| Compound | Case | Functional | Remark | Result |
|---|---|---|---|---|
| hexagonal lanthanum sesquioxide | Si<sub>La</sub>–N<sub>O</sub> center, charge +2, on the O site with 4 La at 2.37 to 2.45 Å | r2SCAN | such values missed their lab check, which had only other elements | initial-state La 3d binding-energy shift from the perfect crystal (one atom 4.2 Å from the defect's centre) 0.34 eV; initial-state La 3d binding-energy shift from the perfect crystal (one atom 4.8 Å from the defect's centre) 0.33 eV; initial-state La 3d binding-energy shift from the perfect crystal (one atom 5.0 Å from the defect's centre) 0.34 eV |
| rhombohedral lanthanum aluminium oxide | Si<sub>Al</sub>–N<sub>O</sub> center, charge 0 | r2SCAN | such values missed their lab check, which had only other elements | initial-state La 3d binding-energy shift from the perfect crystal (one atom 2.8 Å from the defect's centre, the lower in value of 2 sorts there) -0.29 eV; initial-state La 3d binding-energy shift from the perfect crystal (mean over 2 atoms 2.8 Å from the defect's centre, the higher in value of 2 sorts there) -0.18 eV; initial-state Al 2p binding-energy shift from the perfect crystal (one atom 2.8 Å from the defect's centre) -0.15 eV; initial-state La 3d binding-energy shift from the perfect crystal (one atom 2.9 Å from the defect's centre) -0.10 eV |